Calculated properties

Q: What does DFT-r2SCAN give for Pd3Pt3B2 in Cmcm?
A: The real relative permittivity (n² − k²) at 633 nm is -3.5 and the imaginary relative permittivity (2nk) at 633 nm is 17.

Q: What does DFT-r2SCAN give for Sr3Ni2Zn4 in C2/m?
A: The Vzz(Ni) is 1.42 ×10²¹ V/m², the asymmetry parameter of the electric field gradient at Ni is 0.72, the absolute value of the nuclear quadrupole coupling constant of nickel is 5.57 MHz and the highest Ni NQR frequency is 3.01 MHz.

Q: What does r2SCAN shifted to the HSE06 gap give for AuF4 in Fdd2?
A: The real part of the refractive index for E ∥ a at 589 nm is 3.23, the refractive index at 589 nm for light polarized along b is 3.58 and the RI at 589 nm (along c) is 2.70.

Q: What does DFT-r2SCAN give for BaPdCuSb2 in P4/nmm?
A: The absorption cross section per particle volume (C_abs/V) for a small sphere immersed in water, 400 to 700 nm is 17 μm²/μm³ and the absorption cross section per particle volume (C_abs/V) for a small sphere immersed in water, 700 to 1350 nm is 12 μm²/μm³.